DFT results

HISS+SOC run on Ta2WMo (space group P4/mmm) finished: density of states within about 0.2 eV of the Fermi level = 0.664 states/eV per atom, mean Fermi velocity = 6.480 10⁵ m/s
r2SCAN meta-GGA run on MgHg4STe4 (space group I-4m2), at 6 GPa (remark: without LO-TO splitting) finished: highest zone-center phonon frequency = 303 cm⁻¹
DFT (PBEsol) run on post-perovskite MgGeO3 (space group Cmcm), +2% biaxial strain in the (010) plane finished: lowest optical phonon at the zone centre (negative if imaginary) = 104.4 cm⁻¹, mean electronic relative permittivity = 4.141, long-wavelength refractive index (mean over directions) = 2.035 [measured: unstrained MgGeO3 (phase not stated): refractive index 1.741 (at 589 nm, least principal value)]
r2SCAN meta-GGA run on In4AlSb5 (space group R3m) finished: lowest optical phonon at the zone centre (negative if imaginary) = 27.05 cm⁻¹